zinc-blende GaAs (space group F-43m), B on Ga's site next to Mg on Ga's site, charge -1, Cs symmetry, local vibrational mode: the 3rd highest of 6 | r²SCAN | Δω_harm (¹¹B→¹⁰B at defect B): 21.4 cm-1
the aqueous cleavage of the B-O bond of [BF3-OSiH3]⁻ (a cluster model of borosilicate glass) by OH⁻, 3 further explicit waters, etchant at 1 mol/L, direct path with no adduct | ωB97M-V/SMD//B3LYP-D4 (remark: this method missed its lab check; continuum solvation is poor at so high a charge) | gas-phase electronic term ΔE‡_gas of the Gibbs energy of activation at 25 °C: 407.9 kJ mol⁻¹ | continuum solvation contribution to the Gibbs energy of activation at 25 °C: -270.4 kJ mol⁻¹ | contribution of the zero-point energy change to the free energy of activation at 25 °C: 1.9 kJ mol⁻¹ | finite-temperature enthalpy correction to the Gibbs free energy barrier (without ZPVE) at 25 °C: 1.1 kJ mol⁻¹ | −TΔS‡ at 25 °C: 50.0 kJ mol⁻¹